Relaxed structures from a DFT study of Bi on C's site at the intrinsic stacking fault on (111) in C (Fd-3m)

They can include metastable forms and reference structures, such as a clean host or a free molecule. Learned potentials proposed many of the starting structures, and made any amorphous part.

A guest at one site (BiC263, net moment 1 μB), relaxed in r2SCAN:
264
Lattice="7.5515 -4.3599 0 0 8.7197 0 0 0 22.6649" pbc="T T T"
C 3.776 -2.18 1.508
C 6.294 -2.18 1.508
C 0.001 0 1.508
C 2.518 0 1.508
C 5.035 0 1.508
C 1.26 2.179 1.508
C 3.777 2.18 1.508
C 6.294 2.18 1.508
C 0.001 4.359 1.508
C 2.518 4.359 1.508
C 5.036 4.36 1.508
C 1.26 6.539 1.508
C 5.035 -2.907 2.019
C 1.26 -0.727 2.019
C 3.776 -0.727 2.018
C 6.293 -0.726 2.019
C 0.001 1.453 2.019
C 2.518 1.453 2.019
C 5.036 1.453 2.019
C 1.26 3.632 2.018
C 3.777 3.633 2.019
C 6.295 3.633 2.018
C 0.001 5.812 2.019
C 2.518 5.812 2.019
C 5.034 -2.906 3.554
C 1.26 -0.728 3.555
C 3.776 -0.726 3.552
C 6.293 -0.726 3.554
C 0 1.453 3.555
C 2.519 1.453 3.555
C 5.037 1.454 3.554
C 1.26 3.632 3.552
C 3.778 3.634 3.554
C 6.295 3.633 3.552
C 0.001 5.811 3.554
C 2.518 5.811 3.554
C 6.292 -3.633 4.064
C 5.032 -1.451 4.064
C 1.26 0.726 4.066
C 3.779 0.727 4.064
C 6.294 0.726 4.068
C 0 2.908 4.064
C 2.52 2.908 4.064
C 5.039 2.908 4.064
C 1.26 5.082 4.064
C 3.777 5.086 4.068
C 0.001 7.264 4.064
C 2.519 7.264 4.064
C 6.29 -3.632 5.598
C 5.03 -1.45 5.598
C 7.549 -1.451 5.598
C 1.26 0.726 5.601
C 3.781 0.728 5.598
C 6.294 0.726 5.607
C 2.522 2.909 5.598
C 5.041 2.909 5.598
C 1.26 5.08 5.598
C 3.777 5.086 5.607
C 0.001 7.262 5.598
C 2.519 7.262 5.598
C 3.775 -2.18 6.118
C 6.282 -2.173 6.102
C 2.523 -0.003 6.106
C 5.034 0.001 6.118
C 1.26 2.185 6.106
C 3.789 2.187 6.102
C 6.296 2.18 6.118
C 0 4.358 6.118
C 2.519 4.358 6.118
C 5.037 4.361 6.118
C 7.548 4.357 6.106
C 1.26 6.526 6.102
C 6.274 -2.169 7.627
C 2.527 -0.005 7.634
C 1.26 2.19 7.634
C 3.797 2.191 7.627
C 7.544 4.354 7.634
C 1.26 6.517 7.627
C 5.034 0.003 7.661
C 7.55 -0.003 7.661
C 6.297 2.179 7.661
C 2.52 4.357 7.661
C 5.036 4.363 7.661
C 3.774 6.539 7.661
C 7.517 -2.886 8.114
C 2.554 1.474 8.114
C 1.26 7.952 8.114
C 5.031 -2.902 8.17
C 3.776 -0.726 8.176
C 6.288 -0.725 8.17
C 5.04 1.458 8.17
C 1.26 3.632 8.176
C 3.783 3.635 8.17
C 6.295 3.634 8.176
C 0.003 5.807 8.17
C 2.517 5.807 8.17
C 7.525 -2.891 9.62
C 2.546 1.469 9.62
C 1.26 7.961 9.62
C 5.031 -2.901 9.719
C 3.776 -0.726 9.731
C 6.287 -0.726 9.719
C 5.039 1.458 9.719
C 1.26 3.632 9.731
C 3.783 3.634 9.719
C 6.295 3.634 9.731
C 0.004 5.807 9.719
C 2.516 5.807 9.719
C 1.26 0.726 9.801
C 6.286 -3.624 10.238
C 7.541 -1.451 10.238
C 5.028 -1.449 10.248
C 3.785 0.736 10.238
C 6.294 0.726 10.241
C 2.53 2.908 10.238
C 5.043 2.91 10.248
C 1.26 5.078 10.248
C 3.777 5.086 10.241
C 0.005 7.255 10.238
C 2.514 7.255 10.238
C 5.013 -1.441 11.824
C 7.477 -1.393 11.843
Bi 1.26 0.726 11.782
C 6.294 0.726 11.817
C 3.867 0.762 11.843
C 7.538 2.811 11.843
C 5.057 2.919 11.824
C 2.594 2.966 11.843
C 1.26 5.061 11.824
C 3.777 5.086 11.817
C 6.204 5.122 11.843
C 2.533 7.171 11.843
C 6.253 -0.676 12.344
C 7.529 1.392 12.344
C 5.1 1.463 12.344
C 3.817 3.684 12.344
C 2.542 5.752 12.344
C 4.971 5.823 12.344
C 3.772 -0.724 12.36
C 1.26 3.627 12.36
C 6.299 3.636 12.36
C 7.213 -2.711 12.498
C 2.858 1.649 12.498
C 1.26 7.6 12.498
C 3.773 -0.725 13.93
C 6.279 -0.709 13.926
C 7.544 1.432 13.926
C 5.058 1.457 13.926
C 1.26 3.628 13.93
C 6.298 3.635 13.93
C 3.791 3.651 13.926
C 2.527 5.791 13.926
C 5.013 5.816 13.926
C 7.471 -2.86 13.968
C 2.599 1.5 13.968
C 1.26 7.899 13.968
C 5.028 -1.45 14.442
C 1.26 0.726 14.42
C 5.042 2.91 14.442
C 1.26 5.078 14.442
C 7.536 -1.431 14.469
C 3.805 0.73 14.469
C 6.294 0.726 14.453
C 2.535 2.929 14.469
C 7.541 2.88 14.469
C 3.777 5.086 14.453
C 6.266 5.09 14.469
C 2.529 7.24 14.469
C 5.034 -1.453 15.985
C 7.549 -1.442 15.994
C 1.26 0.726 15.967
C 3.789 0.724 15.994
C 6.294 0.726 15.991
C 2.522 2.918 15.994
C 5.037 2.907 15.985
C 7.544 2.897 15.994
C 1.26 5.085 15.985
C 3.777 5.086 15.991
C 6.282 5.084 15.994
C 2.527 7.257 15.994
C 3.78 -2.183 16.505
C 6.291 -2.178 16.5
C 2.521 -0.002 16.491
C 5.039 -0.002 16.505
C 1.26 2.183 16.491
C 3.78 2.181 16.5
C 6.291 2.177 16.505
C 0.001 4.364 16.505
C 2.519 4.364 16.505
C 5.031 4.358 16.505
C 7.55 4.358 16.49
C 1.26 6.536 16.5
C 3.779 -2.181 18.038
C 6.293 -2.18 18.035
C 0.001 0 18.029
C 2.518 0 18.029
C 5.037 -0.002 18.038
C 1.26 2.179 18.029
C 3.778 2.18 18.035
C 6.292 2.179 18.038
C 0.001 4.362 18.038
C 2.518 4.362 18.038
C 5.033 4.358 18.038
C 1.26 6.538 18.035
C 5.036 -2.907 18.548
C 1.26 -0.727 18.542
C 3.777 -0.727 18.545
C 6.295 -0.727 18.548
C 0.001 1.453 18.542
C 2.518 1.453 18.542
C 5.035 1.452 18.548
C 1.26 3.633 18.545
C 3.776 3.633 18.548
C 6.294 3.633 18.545
C 0.001 5.813 18.548
C 2.519 5.813 18.548
C 5.036 -2.907 20.082
C 1.26 -0.727 20.079
C 3.776 -0.727 20.081
C 6.294 -0.727 20.082
C 0.001 1.453 20.079
C 2.518 1.453 20.079
C 5.035 1.453 20.082
C 1.26 3.632 20.081
C 3.776 3.633 20.082
C 6.295 3.633 20.081
C 0.001 5.813 20.082
C 2.518 5.813 20.082
C 6.295 -3.633 20.592
C 2.518 -1.453 20.592
C 5.035 -1.454 20.592
C 1.26 0.726 20.59
C 3.776 0.726 20.592
C 6.294 0.726 20.593
C 0.001 2.906 20.592
C 2.518 2.906 20.592
C 5.035 2.906 20.592
C 1.26 5.086 20.592
C 3.777 5.086 20.593
C 0.001 7.267 20.592
C 6.294 -3.633 22.127
C 2.518 -1.453 22.127
C 5.035 -1.453 22.127
C 1.26 0.726 22.126
C 3.776 0.726 22.127
C 6.294 0.726 22.127
C 0.001 2.906 22.127
C 2.518 2.906 22.127
C 5.036 2.906 22.127
C 1.26 5.086 22.127
C 3.777 5.086 22.127
C 0.001 7.266 22.127
C 3.777 -2.18 22.638
C 6.294 -2.18 22.638
C 0.001 0 22.638
C 2.518 0 22.638
C 5.035 0 22.638
C 1.26 2.179 22.638
C 3.777 2.18 22.638
C 6.294 2.18 22.638
C 0.001 4.359 22.638
C 2.518 4.359 22.638
C 5.036 4.36 22.638
C 1.26 6.539 22.638

A guest at one site (BiC263, net moment 1 μB), relaxed in r2SCAN:
264
Lattice="7.5515 -4.3599 0 0 8.7197 0 0 0 22.6649" pbc="T T T"
C 3.776 -2.18 1.505
C 6.294 -2.18 1.506
C 0.001 0 1.505
C 2.517 0 1.505
C 5.035 0 1.505
C 1.259 2.179 1.505
C 3.776 2.18 1.506
C 6.294 2.18 1.505
C 0.001 4.36 1.505
C 2.518 4.36 1.505
C 5.035 4.36 1.505
C 1.259 6.54 1.506
C 5.035 -2.906 2.017
C 1.259 -0.726 2.017
C 3.775 -0.726 2.014
C 6.293 -0.726 2.017
C 0.001 1.453 2.017
C 2.517 1.453 2.017
C 5.035 1.453 2.017
C 1.259 3.632 2.014
C 3.777 3.633 2.017
C 6.295 3.634 2.014
C 0.001 5.813 2.017
C 2.518 5.813 2.017
C 3.774 -0.725 3.547
C 1.259 3.63 3.547
C 6.296 3.635 3.547
C 5.034 -2.906 3.551
C 1.259 -0.726 3.553
C 6.292 -0.726 3.551
C 0.001 1.453 3.553
C 2.517 1.453 3.553
C 5.036 1.454 3.551
C 3.778 3.634 3.551
C 0.001 5.812 3.551
C 2.518 5.812 3.551
C 6.294 -3.633 4.062
C 2.518 -1.453 4.062
C 5.029 -1.45 4.058
C 1.259 0.727 4.068
C 3.776 0.727 4.062
C 6.294 0.727 4.064
C 0.001 2.906 4.062
C 2.518 2.906 4.062
C 5.041 2.91 4.058
C 1.259 5.079 4.058
C 3.776 5.087 4.064
C 0.001 7.267 4.062
C 6.291 -3.63 5.598
C 7.548 -1.453 5.598
C 5.024 -1.447 5.588
C 1.259 0.727 5.611
C 3.779 0.73 5.598
C 6.294 0.727 5.601
C 2.522 2.907 5.598
C 5.046 2.913 5.588
C 1.259 5.074 5.588
C 3.776 5.086 5.601
C 0.002 7.262 5.598
C 2.516 7.262 5.598
C 6.272 -2.168 6.09
C 0 -0.001 6.118
C 2.519 -0.001 6.118
C 5.032 0.004 6.111
C 7.55 -0.005 6.111
C 1.259 2.181 6.118
C 3.798 2.192 6.09
C 6.299 2.181 6.112
C 2.52 4.355 6.111
C 5.038 4.364 6.112
C 1.259 6.515 6.09
C 3.771 6.541 6.111
C 6.254 -2.157 7.608
C 3.816 2.203 7.608
C 1.259 6.494 7.608
C 2.528 -0.006 7.66
C 5.033 0.009 7.653
C 7.545 -0.006 7.653
C 1.259 2.191 7.66
C 6.302 2.177 7.653
C 2.525 4.354 7.653
C 5.037 4.369 7.653
C 7.542 4.354 7.66
C 3.767 6.536 7.653
C 7.48 -2.865 8.123
C 2.589 1.495 8.123
C 1.259 7.91 8.123
C 3.778 -0.727 8.175
C 6.276 -0.714 8.164
C 7.55 1.431 8.164
C 5.055 1.462 8.164
C 1.259 3.635 8.175
C 3.794 3.646 8.164
C 6.292 3.633 8.175
C 2.52 5.791 8.164
C 5.015 5.822 8.164
C 7.21 -2.709 9.594
C 2.859 1.65 9.595
C 1.259 7.598 9.594
C 3.771 -0.724 9.721
C 6.249 -0.68 9.727
C 7.534 1.391 9.727
C 5.098 1.468 9.727
C 1.259 3.627 9.72
C 6.299 3.636 9.72
C 3.821 3.68 9.727
C 2.536 5.751 9.727
C 4.972 5.828 9.727
C 5.012 -1.44 10.248
C 7.473 -1.39 10.231
Bi 1.259 0.727 10.25
C 6.293 0.727 10.246
C 3.87 0.763 10.231
C 7.537 2.807 10.231
C 5.058 2.92 10.248
C 2.596 2.969 10.231
C 1.259 5.06 10.248
C 3.776 5.086 10.246
C 6.2 5.123 10.231
C 2.533 7.167 10.231
C 6.284 -3.625 11.833
C 5.029 -1.45 11.823
C 7.54 -1.45 11.833
C 3.786 0.735 11.833
C 6.294 0.727 11.823
C 2.53 2.91 11.833
C 5.041 2.91 11.823
C 1.259 5.08 11.823
C 3.776 5.086 11.823
C 0.003 7.254 11.833
C 2.515 7.254 11.833
C 1.259 0.727 12.207
C 3.776 -0.726 12.343
C 1.259 3.633 12.343
C 6.294 3.633 12.343
C 5.03 -2.903 12.353
C 7.529 -2.893 12.445
C 6.288 -0.724 12.353
C 2.541 1.467 12.445
C 5.04 1.457 12.353
C 3.782 3.636 12.353
C 0.001 5.807 12.353
C 2.517 5.807 12.353
C 1.259 7.967 12.445
C 5.029 -2.904 13.923
C 3.772 -0.724 13.922
C 6.288 -0.723 13.923
C 5.041 1.456 13.923
C 1.259 3.628 13.922
C 3.782 3.637 13.923
C 6.298 3.636 13.922
C 0 5.806 13.923
C 2.518 5.806 13.923
C 7.522 -2.889 13.982
C 2.548 1.471 13.982
C 1.259 7.958 13.982
C 5.031 -1.451 14.438
C 6.294 0.727 14.439
C 5.039 2.909 14.438
C 1.259 5.081 14.438
C 3.776 5.086 14.439
C 7.545 -1.443 14.459
C 1.259 0.727 14.481
C 3.789 0.728 14.459
C 2.526 2.917 14.459
C 7.547 2.895 14.459
C 6.281 5.088 14.459
C 2.523 7.255 14.459
C 5.034 -1.453 15.98
C 7.55 -1.445 15.99
C 1.259 0.727 16.001
C 3.784 0.724 15.99
C 6.294 0.727 15.981
C 2.519 2.915 15.99
C 5.036 2.907 15.98
C 7.546 2.901 15.99
C 1.259 5.085 15.98
C 3.776 5.086 15.981
C 6.286 5.084 15.99
C 2.524 7.261 15.99
C 3.779 -2.182 16.498
C 6.291 -2.179 16.496
C 2.522 -0.002 16.501
C 5.038 -0.001 16.498
C 1.259 2.184 16.501
C 3.779 2.181 16.496
C 6.291 2.178 16.498
C 0 4.363 16.498
C 2.518 4.363 16.498
C 5.032 4.359 16.498
C 7.548 4.358 16.501
C 1.259 6.537 16.496
C 3.778 -2.181 18.033
C 6.293 -2.179 18.032
C 2.52 -0.001 18.034
C 5.037 -0.001 18.033
C 1.259 2.182 18.034
C 3.777 2.18 18.032
C 6.292 2.179 18.033
C 0.001 4.362 18.033
C 2.518 4.362 18.033
C 5.033 4.359 18.033
C 7.55 4.359 18.034
C 1.259 6.539 18.032
C 5.035 -2.907 18.544
C 1.259 -0.727 18.543
C 3.778 -0.728 18.544
C 6.294 -0.726 18.544
C 0 1.454 18.543
C 2.518 1.454 18.543
C 5.035 1.453 18.544
C 1.259 3.635 18.544
C 3.776 3.633 18.544
C 6.292 3.632 18.544
C 0 5.814 18.544
C 2.518 5.813 18.544
C 5.035 -2.907 20.079
C 1.259 -0.727 20.078
C 3.777 -0.727 20.079
C 6.294 -0.727 20.079
C 0 1.453 20.078
C 2.518 1.453 20.078
C 5.035 1.453 20.079
C 1.259 3.634 20.079
C 3.776 3.633 20.079
C 6.293 3.633 20.079
C 0.001 5.814 20.079
C 2.518 5.814 20.079
C 6.294 -3.633 20.59
C 2.518 -1.453 20.59
C 5.035 -1.454 20.59
C 1.259 0.727 20.588
C 3.776 0.727 20.59
C 6.294 0.727 20.59
C 0.001 2.907 20.59
C 2.518 2.907 20.59
C 5.035 2.906 20.59
C 1.259 5.087 20.59
C 3.776 5.086 20.59
C 0.001 7.266 20.59
C 6.294 -3.633 22.124
C 2.518 -1.453 22.124
C 5.035 -1.453 22.125
C 1.259 0.727 22.123
C 3.776 0.727 22.124
C 6.294 0.727 22.124
C 0.001 2.906 22.124
C 2.518 2.906 22.124
C 5.035 2.906 22.125
C 1.259 5.087 22.125
C 3.776 5.086 22.124
C 0.001 7.267 22.124
C 3.776 -2.18 22.635
C 6.294 -2.18 22.636
C 0.001 0 22.635
C 2.517 0 22.635
C 5.035 0 22.635
C 1.259 2.179 22.635
C 3.776 2.18 22.636
C 6.294 2.18 22.635
C 0.001 4.36 22.635
C 2.518 4.36 22.635
C 5.035 4.36 22.635
C 1.259 6.54 22.636

A guest at one site (BiC263, net moment 1 μB), relaxed in r2SCAN:
264
Lattice="7.5515 -4.3599 0 0 8.7197 0 0 0 22.6649" pbc="T T T"
C 6.292 -2.179 1.498
C 0.001 0 1.496
C 2.518 -0.001 1.499
C 5.034 0 1.496
C 7.551 0.001 1.498
C 1.258 2.18 1.499
C 3.777 2.18 1.499
C 6.295 2.181 1.498
C 2.518 4.359 1.496
C 5.036 4.361 1.498
C 1.259 6.538 1.498
C 3.776 6.538 1.498
C 5.035 -2.907 2.011
C 7.55 -2.906 2.008
C 3.777 -0.728 2.008
C 6.29 -0.725 2.007
C 2.518 1.453 2.011
C 5.036 1.454 2.008
C 1.258 3.634 2.008
C 3.777 3.634 2.008
C 6.297 3.635 2.007
C 0 5.813 2.011
C 2.518 5.809 2.007
C 1.258 7.991 2.008
C 5.035 -2.907 3.549
C 7.548 -2.905 3.542
C 3.777 -0.731 3.542
C 6.289 -0.724 3.541
C 2.518 1.453 3.546
C 5.039 1.455 3.542
C 1.256 3.636 3.542
C 3.779 3.636 3.542
C 6.298 3.636 3.541
C 0 5.813 3.549
C 2.518 5.808 3.541
C 1.258 7.989 3.542
C 7.541 -1.447 4.046
C 5.046 2.913 4.046
C 2.518 7.253 4.046
C 6.293 -3.632 4.06
C 5.034 -1.454 4.06
C 1.254 0.724 4.051
C 3.781 0.724 4.051
C 6.293 0.727 4.06
C 2.518 2.913 4.051
C 1.258 5.086 4.06
C 3.777 5.086 4.06
C 0.001 7.266 4.06
C 6.292 -3.632 5.603
C 5.034 -1.455 5.603
C 7.534 -1.443 5.571
C 1.249 0.721 5.58
C 3.786 0.721 5.58
C 6.294 0.728 5.603
C 2.518 2.918 5.58
C 5.052 2.917 5.571
C 1.257 5.087 5.603
C 3.778 5.087 5.603
C 2.518 7.246 5.571
C 0.001 7.265 5.603
C 6.291 -2.179 6.114
C 2.518 -0.04 6.06
C 5.039 -0.003 6.115
C 7.55 0.001 6.114
C 1.224 2.2 6.06
C 3.811 2.2 6.06
C 6.295 2.181 6.114
C 2.518 4.365 6.115
C 5.037 4.361 6.114
C 7.547 4.357 6.115
C 1.259 6.537 6.114
C 3.776 6.537 6.114
C 2.518 -0.029 7.569
C 1.234 2.194 7.569
C 3.801 2.194 7.569
C 3.778 -2.178 7.664
C 6.294 -2.182 7.664
C 5.044 -0.005 7.665
C 6.292 2.177 7.664
C 0.003 4.36 7.664
C 2.518 4.371 7.665
C 5.032 4.36 7.664
C 7.543 4.354 7.665
C 1.257 6.542 7.664
C 2.518 1.453 7.756
C 5.035 -2.907 8.182
C 7.544 -2.918 8.179
C 3.79 -0.728 8.179
C 6.305 -0.733 8.188
C 5.042 1.442 8.179
C 1.265 3.645 8.179
C 3.77 3.645 8.179
C 6.282 3.626 8.188
C 0 5.813 8.182
C 2.518 5.827 8.188
C 1.245 7.992 8.179
C 5.035 -2.907 9.735
C 6.314 -0.739 9.741
Bi 2.517 1.453 9.732
C 6.272 3.621 9.741
C 0 5.813 9.735
C 2.518 5.837 9.741
C 7.463 -2.937 9.762
C 3.846 -0.789 9.762
C 5.123 1.423 9.762
C 1.241 3.725 9.762
C 3.795 3.725 9.762
C 1.188 7.931 9.762
C 5.073 -1.504 10.258
C 2.518 -1.449 10.277
C 6.357 0.718 10.258
C 0.004 2.905 10.277
C 5.031 2.905 10.277
C 7.513 2.856 10.258
C 1.234 5.145 10.258
C 3.801 5.145 10.258
C 6.23 5.078 10.258
C 0.911 0.526 10.421
C 4.124 0.526 10.421
C 2.518 3.308 10.421
C 5.049 -1.472 11.842
C 2.518 -1.449 11.847
C 6.316 0.724 11.842
C 0.004 2.904 11.847
C 5.031 2.904 11.847
C 7.538 2.888 11.842
C 1.25 5.108 11.842
C 3.785 5.108 11.842
C 6.27 5.084 11.842
C 1.174 0.677 11.886
C 3.861 0.677 11.886
C 2.518 3.005 11.886
C 2.518 1.453 12.344
C 5.035 -2.907 12.372
C 7.522 -2.909 12.391
C 3.793 -0.751 12.391
C 6.299 -0.73 12.361
C 5.064 1.451 12.391
C 6.287 3.63 12.361
C 1.247 3.66 12.391
C 3.788 3.66 12.391
C 0 5.813 12.372
C 2.518 5.82 12.361
C 1.242 7.969 12.391
C 5.035 -2.907 13.932
C 7.54 -2.903 13.938
C 3.779 -0.738 13.938
C 6.292 -0.726 13.928
C 2.518 1.453 13.914
C 5.046 1.457 13.938
C 1.25 3.641 13.938
C 3.785 3.641 13.938
C 6.294 3.634 13.928
C 0 5.813 13.932
C 2.518 5.812 13.928
C 1.256 7.981 13.938
C 5.037 -1.456 14.45
C 1.257 0.725 14.44
C 3.778 0.725 14.44
C 6.297 0.726 14.45
C 2.518 2.909 14.44
C 7.55 2.904 14.45
C 1.258 5.09 14.45
C 3.777 5.09 14.45
C 6.29 5.086 14.45
C 7.547 -1.451 14.451
C 5.039 2.909 14.451
C 2.518 7.261 14.451
C 5.036 -1.454 15.982
C 7.55 -1.452 15.982
C 1.259 0.727 15.976
C 3.776 0.727 15.976
C 6.295 0.725 15.982
C 2.518 2.906 15.976
C 5.036 2.907 15.982
C 7.55 2.906 15.982
C 1.259 5.088 15.982
C 3.776 5.088 15.982
C 6.292 5.085 15.982
C 2.518 7.265 15.982
C 3.777 -2.18 16.494
C 6.293 -2.18 16.494
C 0 0 16.491
C 2.518 0 16.489
C 5.035 0 16.491
C 1.259 2.18 16.489
C 3.776 2.18 16.489
C 6.293 2.179 16.494
C 0.001 4.36 16.494
C 2.518 4.36 16.491
C 5.034 4.36 16.494
C 1.259 6.54 16.494
C 3.776 -2.18 18.027
C 6.293 -2.18 18.027
C 0.001 0 18.026
C 2.518 0 18.025
C 5.034 0 18.026
C 1.259 2.18 18.025
C 3.776 2.18 18.025
C 6.293 2.18 18.027
C 0.001 4.36 18.027
C 2.518 4.359 18.026
C 5.034 4.36 18.027
C 1.259 6.54 18.027
C 5.035 -2.907 18.538
C 1.259 -0.726 18.537
C 3.776 -0.726 18.537
C 6.293 -0.727 18.537
C 0.001 1.453 18.537
C 2.518 1.453 18.536
C 5.034 1.453 18.537
C 1.259 3.633 18.537
C 3.776 3.633 18.537
C 6.293 3.633 18.537
C 0 5.813 18.538
C 2.518 5.813 18.537
C 5.035 -2.907 20.072
C 1.259 -0.726 20.072
C 3.776 -0.726 20.072
C 6.293 -0.727 20.072
C 0.001 1.453 20.072
C 2.518 1.453 20.071
C 5.034 1.453 20.072
C 1.259 3.633 20.072
C 3.776 3.633 20.072
C 6.293 3.633 20.072
C 0 5.813 20.072
C 2.518 5.813 20.072
C 6.293 -3.633 20.583
C 2.518 -1.453 20.583
C 5.034 -1.453 20.583
C 1.259 0.727 20.583
C 3.776 0.727 20.583
C 6.293 0.727 20.583
C 0 2.907 20.583
C 2.518 2.906 20.583
C 5.035 2.907 20.583
C 1.259 5.086 20.583
C 3.776 5.086 20.583
C 0.001 7.266 20.583
C 6.294 -3.633 22.117
C 2.518 -1.454 22.118
C 5.034 -1.453 22.117
C 1.259 0.727 22.117
C 3.776 0.727 22.117
C 6.293 0.727 22.117
C 0 2.907 22.118
C 2.518 2.906 22.117
C 5.035 2.907 22.118
C 1.259 5.086 22.117
C 3.776 5.086 22.117
C 0.001 7.266 22.117
C 3.776 -2.181 22.628
C 6.293 -2.18 22.628
C 0.001 0 22.627
C 2.518 0 22.629
C 5.034 0 22.627
C 1.259 2.18 22.629
C 3.776 2.18 22.629
C 6.294 2.18 22.628
C 0 4.36 22.628
C 2.518 4.359 22.627
C 5.035 4.36 22.628
C 1.259 6.539 22.628
